Simulation summary

Calculations on Nd(ClO4)3 [P63/m] with r2SCAN shifted to the HSE06 gap (remark: 4f levels left out) yield an energy at which direct absorption first reaches 1 per micrometre of 7.26 eV, a calculated E_onset − Eg of 0.25 eV, an energy at which direct absorption first reaches 10 per micrometre of 7.72 eV, an α_dir(589 nm) of 0.00 per μm and an ideal solar cell efficiency for a 0.5 μm thick absorber with direct absorption only of 0.0 %.
With r2SCAN+rVV10 shifted to the HSE06 gap, we obtain for BaZnSe2 [P4_2/m] an energy at which direct absorption first reaches 1 per micrometre of 3.04 eV, a calculated E_onset − Eg of 0.18 eV, an energy at which direct absorption first reaches 10 per micrometre of 4.08 eV, an α_dir(589 nm) of 0.00 per μm and an ideal solar cell efficiency for a 0.5 μm thick absorber with direct absorption only of 3.8 %.
Calculations on CoFe(PO4)F [Cc] with r2SCAN+U shifted to the HSE06 gap yield an energy at which direct absorption first reaches 1 per micrometre of 4.17 eV, a calculated E_onset − Eg of 0.60 eV, an energy at which direct absorption first reaches 10 per micrometre of 6.51 eV, an α_dir(589 nm) of 0.00 per μm and an ideal solar cell efficiency for a 0.5 μm thick absorber with direct absorption only of 0.2 %.
Calculations on Cs2KErF6 [I4/m] with r2SCAN shifted to the HSE06 gap (remark: 4f levels left out) yield an energy at which direct absorption first reaches 1 per micrometre of 8.89 eV, a calculated E_onset − Eg of 0.09 eV, an energy at which direct absorption first reaches 10 per micrometre of 9.79 eV, an α_dir(589 nm) of 0.00 per μm and an ideal solar cell efficiency for a 0.5 μm thick absorber with direct absorption only of 0.0 %.
With r2SCAN+U shifted to the HSE06 gap, we obtain for K2Fe2O(AsO4)2 [Pnma] an energy at which direct absorption first reaches 1 per micrometre of 3.37 eV, a calculated E_onset − Eg of 0.44 eV, an energy at which direct absorption first reaches 10 per micrometre of 4.26 eV, an α_dir(589 nm) of 0.00 per μm and an ideal solar cell efficiency for a 0.5 μm thick absorber with direct absorption only of 1.6 %.
With r2SCAN shifted to the HSE06 gap, we obtain for TlInMo2O8 [Pnma] an energy at which direct absorption first reaches 1 per micrometre of 5.01 eV, a calculated E_onset − Eg of 0.13 eV, an energy at which direct absorption first reaches 10 per micrometre of 5.36 eV, an α_dir(589 nm) of 0.00 per μm and an ideal solar cell efficiency for a 0.5 μm thick absorber with direct absorption only of 0.0 %.
With r2SCAN+U+rVV10 shifted to the HSE06 gap, we obtain for Cr(BF4)2 [C2/m] an energy at which direct absorption first reaches 1 per micrometre of 6.85 eV, a calculated E_onset − Eg of 2.58 eV, an energy at which direct absorption first reaches 10 per micrometre of 8.25 eV, an α_dir(589 nm) of 0.00 per μm and an ideal solar cell efficiency for a 0.5 μm thick absorber with direct absorption only of 0.0 %.
With r2SCAN shifted to the HSE06 gap + spin-orbit coupling, we obtain for Ca4BiO(PO4)3 [P2_1/m] an energy at which direct absorption first reaches 1 per micrometre of 4.84 eV, a calculated E_onset − Eg of 0.16 eV, an energy at which direct absorption first reaches 10 per micrometre of 4.90 eV, an α_dir(589 nm) of 0.00 per μm and an ideal solar cell efficiency for a 0.5 μm thick absorber with direct absorption only of 0.0 %.